{"compound": "bare Pt(111) substrate", "system": "ordered monolayer of the phosphonic acid C12H11O3P (R-PO(OH)2 → RPO3H* + ½ H2, R = biphenyl-4-yl), 3.75 molecules per nm², 1 per cell", "method": "BEEF-vdW on rev-vdW-DF2 geometries", "remark": "not checked against measurements", "per-molecule reaction energy ΔE_r (from the uncoated surface and gaseous reactant, ΔE_r < 0 favorable) [eV]": -0.93, "substrate work function before coating [eV]": 5.92}
{"compound": "bare α-Al2O3(1-102)", "system": "ordered monolayer of the alcohol C12H26O (R-OH → RO* + H*, R = dodecyl, H* on a surface anion), 4.11 molecules per nm², 1 per cell", "method": "rev-vdW-DF2", "remark": "not checked against measurements", "per-molecule reaction energy ΔE_r (from the uncoated surface and gaseous reactant, ΔE_r < 0 favorable) [eV]": -2.78, "area-normalized reaction energy with respect to the uncoated substrate and the vapor (negative values favorable) [eV/nm²]": -11.4}
{"compound": "bare Co(0001) substrate", "system": "ordered monolayer of the alkyne C12H5F17 (R-C≡CH → RCC* + ½ H2, R = 1H,1H,2H,2H-perfluorodecyl), 3.81 molecules per nm², 2 per cell", "method": "r2SCAN+rVV10 on rev-vdW-DF2 geometries", "remark": "not checked against measurements", "per-molecule reaction energy ΔE_r (from the uncoated surface and gaseous reactant, ΔE_r < 0 favorable) [eV]": -2.92, "substrate work function before coating [eV]": 5.12}
{"compound": "bare β-Ga2O3(010)", "system": "ordered monolayer of the carboxylic acid C13H26O2 (R-COOH → RCOO* + H*, R = dodecyl, H* on a surface anion), 2.91 molecules per nm², 2 per cell", "method": "rev-vdW-DF2", "remark": "not checked against measurements; the uncoated surface has a lower, rebuilt form", "per-molecule reaction energy ΔE_r (from the uncoated surface and gaseous reactant, ΔE_r < 0 favorable) [eV]": -3.41, "area-normalized reaction energy with respect to the uncoated substrate and the vapor (negative values favorable) [eV/nm²]": -9.9}
{"compound": "bare Ir(111) substrate", "system": "ordered monolayer of the alcohol C12H26O (R-OH → RO* + ½ H2, R = dodecyl), 3.93 molecules per nm², 1 per cell", "method": "rev-vdW-DF2", "remark": "not checked against measurements; a thicker slab probably binds a little more strongly", "per-molecule reaction energy ΔE_r (from the uncoated surface and gaseous reactant, ΔE_r < 0 favorable) [eV]": -1.01, "area-normalized reaction energy with respect to the uncoated substrate and the vapor (negative values favorable) [eV/nm²]": -4.0}
{"compound": "pristine (110) face of RuAl", "system": "ordered monolayer of the carboxylic acid C7H5F9O2 (R-COOH → RCOO* + ½ H2, R = 1H,1H,2H,2H-perfluorohexyl), 3.19 molecules per nm², 2 per cell", "method": "r2SCAN+rVV10 on rev-vdW-DF2 geometries", "remark": "not checked against measurements; r2SCAN+rVV10's magnetism here may be an artefact", "per-molecule reaction energy ΔE_r (from the uncoated surface and gaseous reactant, ΔE_r < 0 favorable) [eV]": -1.84, "substrate work function before coating [eV]": 4.82}
{"compound": "bare Nb(110) substrate", "system": "ordered monolayer of the amine C8H19N (R-NH2 → RNH2*, R = octyl), 3.72 molecules per nm², 2 per cell", "method": "rev-vdW-DF2", "remark": "not checked against measurements", "per-molecule reaction energy ΔE_r (from the uncoated surface and gaseous reactant, ΔE_r < 0 favorable) [eV]": -1.55, "area-normalized reaction energy with respect to the uncoated substrate and the vapor (negative values favorable) [eV/nm²]": -5.8, "substrate work function before coating [eV]": 4.68}
{"compound": "bare Ag(111) substrate", "system": "ordered monolayer of the sulfonic acid C8H18O3S (R-SO3H → RSO3* + ½ H2, R = octyl), 4.63 molecules per nm², 1 per cell", "method": "rev-vdW-DF2", "remark": "not checked against measurements", "per-molecule reaction energy ΔE_r (from the uncoated surface and gaseous reactant, ΔE_r < 0 favorable) [eV]": -1.39, "area-normalized reaction energy with respect to the uncoated substrate and the vapor (negative values favorable) [eV/nm²]": -6.5, "substrate work function before coating [eV]": 4.77}
{"compound": "bare rutile SnO2(110)", "system": "ordered monolayer of the phosphonic acid C7H9O3P (R-PO(OH)2 → RPO3H* + H*, R = benzyl, H* on a surface anion), 3.11 molecules per nm², 2 per cell", "method": "r2SCAN+rVV10 on rev-vdW-DF2 geometries", "remark": "not checked against measurements; sensitive to the slab's thickness; a proton has passed between the heads, so the equation gives their average form", "per-molecule reaction energy ΔE_r (from the uncoated surface and gaseous reactant, ΔE_r < 0 favorable) [eV]": -4.00}
{"compound": "bare TiC(100)", "system": "ordered monolayer of the phosphonic acid C4H11O3P (R-PO(OH)2 → RPO3H* + ½ H2, R = butyl), 3.57 molecules per nm², 1 per cell", "method": "r2SCAN+rVV10 on rev-vdW-DF2 geometries", "remark": "not checked against measurements", "per-molecule reaction energy ΔE_r (from the uncoated surface and gaseous reactant, ΔE_r < 0 favorable) [eV]": -2.19, "substrate work function before coating [eV]": 4.57}
{"compound": "bare rutile TiO2(110)", "system": "ordered monolayer of the amine C4H11N (R-NH2 → RNH2*, R = butyl), 5.23 molecules per nm², 2 per cell", "method": "rev-vdW-DF2", "remark": "not checked against measurements; sensitive to the slab's thickness; not every molecule is bonded to the surface", "per-molecule reaction energy ΔE_r (from the uncoated surface and gaseous reactant, ΔE_r < 0 favorable) [eV]": -1.22, "area-normalized reaction energy with respect to the uncoated substrate and the vapor (negative values favorable) [eV/nm²]": -6.4}
{"compound": "bare monoclinic HfO2(-111)", "system": "ordered monolayer of the carboxylic acid C8H8O2 (R-COOH → RCOO* + H*, R = benzyl, H* on a surface anion), 4.58 molecules per nm², 2 per cell", "method": "BEEF-vdW on rev-vdW-DF2 geometries", "remark": "not checked against measurements", "per-molecule reaction energy ΔE_r (from the uncoated surface and gaseous reactant, ΔE_r < 0 favorable) [eV]": -1.78}
{"compound": "clean wurtzite ZnO(10-10)", "system": "ordered monolayer of the phosphonic acid C6H6F9O3P (R-PO(OH)2 → RPO3H* + H*, R = 1H,1H,2H,2H-perfluorohexyl, H* on a surface anion), 2.39 molecules per nm², 2 per cell", "method": "r2SCAN+rVV10 on rev-vdW-DF2 geometries", "remark": "not checked against measurements", "per-molecule reaction energy ΔE_r (from the uncoated surface and gaseous reactant, ΔE_r < 0 favorable) [eV]": -4.06}
{"compound": "bare m-WO3(001) surface", "system": "ordered monolayer of the phosphonic acid C7H9O3P (R-PO(OH)2 → RPO3H* + H*, R = benzyl, H* on a surface anion), 1.84 molecules per nm², 1 per cell", "method": "optB88-vdW on rev-vdW-DF2 geometries", "remark": "not checked against measurements; protons moved, so the layer isn't quite the equation's product", "per-molecule reaction energy ΔE_r (from the uncoated surface and gaseous reactant, ΔE_r < 0 favorable) [eV]": -2.54}
{"compound": "pristine (110) face of NiAl", "system": "ordered monolayer of the phosphonic acid C11H26NO3P (R-PO(OH)2 → RPO3H* + ½ H2, R = 11-aminoundecyl), 3.46 molecules per nm², 2 per cell", "method": "BEEF-vdW on rev-vdW-DF2 geometries", "remark": "not checked against measurements", "per-molecule reaction energy ΔE_r (from the uncoated surface and gaseous reactant, ΔE_r < 0 favorable) [eV]": -2.84, "substrate work function before coating [eV]": 4.91}
{"compound": "bare Rh(111) substrate", "system": "ordered monolayer of the phosphonic acid C18H39O3P (R-PO(OH)2 → RPO3H* + ½ H2, R = octadecyl), 4.02 molecules per nm², 1 per cell", "method": "BEEF-vdW on rev-vdW-DF2 geometries", "remark": "not checked against measurements", "per-molecule reaction energy ΔE_r (from the uncoated surface and gaseous reactant, ΔE_r < 0 favorable) [eV]": -2.14, "substrate work function before coating [eV]": 5.37}
{"compound": "bare Pd(111) substrate", "system": "ordered monolayer of the phosphonic acid C12H27O3P (R-PO(OH)2 → RPO3H* + ½ H2, R = dodecyl), 4.36 molecules per nm², 2 per cell", "method": "r2SCAN+rVV10 on rev-vdW-DF2 geometries", "remark": "not checked against measurements; r2SCAN+rVV10's magnetism here may be an artefact; without spin, though the layer may be magnetic", "per-molecule reaction energy ΔE_r (from the uncoated surface and gaseous reactant, ΔE_r < 0 favorable) [eV]": -2.14}
{"compound": "bare Al(111)", "system": "ordered monolayer of the phosphonic acid C8H19O3P (R-PO(OH)2 → RPO3H* + ½ H2, R = octyl), 3.63 molecules per nm², 1 per cell", "method": "BEEF-vdW on rev-vdW-DF2 geometries", "remark": "not checked against measurements; a thicker slab binds a little more weakly", "per-molecule reaction energy ΔE_r (from the uncoated surface and gaseous reactant, ΔE_r < 0 favorable) [eV]": -2.71}
{"compound": "bare Au(111) substrate", "system": "ordered monolayer of the carboxylic acid C12H22O2 (R-COOH → RCOO* + ½ H2, R = undec-10-enyl), 4.58 molecules per nm², 1 per cell", "method": "rev-vdW-DF2", "remark": "not checked against measurements; without the herringbone reconstruction", "per-molecule reaction energy ΔE_r (from the uncoated surface and gaseous reactant, ΔE_r < 0 favorable) [eV]": -0.54, "area-normalized reaction energy with respect to the uncoated substrate and the vapor (negative values favorable) [eV/nm²]": -2.5, "substrate work function before coating [eV]": 5.44}
{"compound": "bare m-ZrO2(-111) surface", "system": "ordered monolayer of the thiol C7H8S (R-SH → RS* + H*, R = benzyl, H* on a surface anion), 2.25 molecules per nm², 1 per cell", "method": "r2SCAN+rVV10 on rev-vdW-DF2 geometries", "remark": "not checked against measurements", "per-molecule reaction energy ΔE_r (from the uncoated surface and gaseous reactant, ΔE_r < 0 favorable) [eV]": -2.14}
{"compound": "bare Ni(111) substrate", "system": "ordered monolayer of the thiol C6H6S (R-SH → RS* + ½ H2, R = phenyl), 3.85 molecules per nm², 2 per cell", "method": "rev-vdW-DF2", "remark": "not checked against measurements; a ring has leant over, and binds through its carbons", "per-molecule reaction energy ΔE_r (from the uncoated surface and gaseous reactant, ΔE_r < 0 favorable) [eV]": -2.00, "area-normalized reaction energy with respect to the uncoated substrate and the vapor (negative values favorable) [eV/nm²]": -7.7}
{"compound": "bare Ru(0001)", "system": "ordered monolayer of the carboxylic acid C12H25NO2 (R-COOH → RCOO* + ½ H2, R = 11-aminoundecyl), 4.54 molecules per nm², 2 per cell", "method": "BEEF-vdW on rev-vdW-DF2 geometries", "remark": "not checked against measurements", "per-molecule reaction energy ΔE_r (from the uncoated surface and gaseous reactant, ΔE_r < 0 favorable) [eV]": -1.70, "substrate work function before coating [eV]": 5.23}
{"compound": "H-capped diamond(111), each top C atom bonded to exactly one H", "system": "ordered monolayer of the alkyne C6H10 (C-H* + R-C≡CH → C-CH=CHR*, R = butyl), 3.65 molecules per nm², 1 per cell", "method": "optB88-vdW on rev-vdW-DF2 geometries", "remark": "not checked against measurements", "per-molecule reaction energy ΔE_r (from the uncoated surface and gaseous reactant, ΔE_r < 0 favorable) [eV]": -1.58}
{"compound": "pristine (110) face of RuO2", "system": "ordered monolayer of the sulfonic acid C8H18O3S (R-SO3H → RSO3* + H*, R = octyl, H* on a surface anion), 5.1 molecules per nm², 2 per cell", "method": "r2SCAN+rVV10 on rev-vdW-DF2 geometries", "remark": "not checked against measurements; r2SCAN+rVV10's magnetism here may be an artefact; not every molecule is bonded to the surface; protons moved, so the layer isn't quite the equation's product; without spin, though the layer may be magnetic", "per-molecule reaction energy ΔE_r (from the uncoated surface and gaseous reactant, ΔE_r < 0 favorable) [eV]": -2.76}